Calculated properties

Crystal	Space group	Case	Functional	Remark	Result
ZnO	-	potassium incorporated on the zinc sublattice, charge 0, spin 1/2, about Cs symmetry, nucleus: Zn with 4 O at 1.96 to 1.99 Å, 3.34 Å from the atom with the most spin, mean of 2 alike	hybrid DFT (HSE06)	the sign means little, as η is near 1	quadrupole coupling eQVzz/h of ⁶⁷Zn 4.40 MHz; field-gradient asymmetry η 0.98
alpha-Al<sub>2</sub>O<sub>3</sub>	R-3c	calcium incorporated on the aluminum sublattice adjacent to carbon incorporated on the aluminum sublattice, charge +1, spin 1/2, about C1 symmetry, nucleus: Al with 6 O at 1.84 to 1.97 Å, 3.85 Å from the atom with the most spin	PBEsol on HSE06 geometries	a lower, rearranged state exists	net spin on the atom (in its Voronoi cell) 0.011 electrons
rutile SnO<sub>2</sub>	P4<sub>2</sub>/mnm	rhodium incorporated on the tin sublattice, charge 0, spin 1/2, about D2h symmetry, nucleus: Sn with 6 O at 2.06 to 2.07 Å, 4.76 Å from the atom with the most spin, mean of 4 alike	hybrid DFT (HSE06)	the isotropic part lacks core polarization	isotropic ¹¹⁹Sn hyperfine coupling a 1.36 MHz; axial ¹¹⁹Sn hyperfine coupling b (A∥ = a + 2b) -0.27 MHz
InAl3P4	P-43m	Rh on Al's site, an ordered alloy, with the pure elements as reservoirs	hybrid DFT (HSE06)	a hybrid suits this metal reservoir poorly; not checked against measurements	formation energy with Fermi level in mid gap 2.08 eV; most stable charge with Fermi level in mid gap 0.00 e; formation energy with Fermi level at valence band top (charge +2) 1.36 eV; formation energy with Fermi level at valence band top (charge +1) 1.43 eV; formation energy with Fermi level at valence band top (charge 0) 2.08 eV; formation energy with Fermi level at valence band top (charge -1) 3.56 eV